## H-covered Si0.5Ge0.5(100) surface (2×1, 1 H on each dimer atom), etch step (*Ge)(*Si)(*SiH)Ge(OH) + H2O(g) + H2O(g) → (*Si)(*SiH)Ge(OH)2 + *GeH + H2O(g) (H2O breaking the Ge-Ge back bond, with a second H2O as the proton's relay), at the Ge that starts bonded to O at 1.81, Si at 2.40, Si at 2.47 and Ge at 2.45 Å, whose 2.45 Å bond breaks, 1.22 nm² cell
r2SCAN+rVV10 results
remark: its k-points omit Γ, so the gap may be too wide; one random arrangement of the alloy
bottom of the slab's unoccupied states relative to vacuum at the end of the step, with any evolved gas removed: -3.43 eV

## β-Si3N4(0001) surface with 6.0 NH2/nm² and 6.0 NH/nm², reaction N-H* + N-Si(NH2)3* → (N)2Si(NH2)2* + NH3 (condensation; following N-H* + SiCl4 → N-SiCl3* + HCl and then N-SiCl3* + NH3 → N-SiCl2(NH2)* + HCl and then N-SiCl2(NH2)* + NH3 → N-SiCl(NH2)2* + HCl and then N-SiCl(NH2)2* + NH3 → N-Si(NH2)3* + HCl; the grafted Si is bonded to one NH of the surface), 1.50 nm² cell
HSE06-D3(BJ)//r2SCAN+rVV10 results
position of the reacted slab's lowest empty electronic state relative to E_vac after release of any product gas: -0.82 eV

## hydroxylated α-cristobalite SiO2(101) (single silanols, 4.9 OH/nm²), reaction Ta-O-H* + TiCl4 → Ta-O-TiCl3* + HCl (next cycle's ligand exchange; following O-H* + TaCl5 → O-TaCl4* + HCl and then O-TaCl4* + H2O → O-TaCl3(OH)* + HCl and then O-TaCl3(OH)* + H2O → O-TaCl2(OH)2* + HCl and then O-TaCl2(OH)2* + H2O → O-TaCl(OH)3* + HCl and then O-TaCl(OH)3* + H2O → O-Ta(OH)4* + HCl; the grafted Ta is bonded to one O and one OH of the surface), 1.63 nm² cell
HSE06-D3(BJ)//r2SCAN+rVV10 results
position of the reacted slab's lowest empty electronic state relative to E_vac after release of any product gas: -3.66 eV

## Ge(100)-(2×1), with one SH and one H on each dimer, and every SH on the same side of the row, etch step (*Ge)2(*GeH)Ge(SH) + HCl(g) → (*Ge)2(*GeH)GeCl + H2S(g) (HCl replacing SH), at the Ge that starts bonded to S at 2.27, Ge at 2.45, Ge at 2.46 and Ge at 2.51 Å, whose 2.27 Å bond breaks, 1.28 nm² cell
HSE06-D3(BJ)//r2SCAN+rVV10 results
remark: its k-points omit Γ, so the gap may be too wide
bottom of the slab's unoccupied states relative to vacuum at the end of the step, with any evolved gas removed: -3.95 eV

## Si(100)-(2×1), with one H on each dimer atom, etch step (*Si)2(*SiH)Si• + C2F6(g) → (*Si)2(*SiH)SiF + CF3(CF2)(g) (the dangling bond taking F from C2F6), 1.18 nm² cell
HSE06-D3(BJ)//r2SCAN+rVV10 results
remark: its k-points omit Γ, so the gap may be too wide
bottom of the slab's unoccupied states relative to vacuum at the end of the step, with any evolved gas removed: -3.61 eV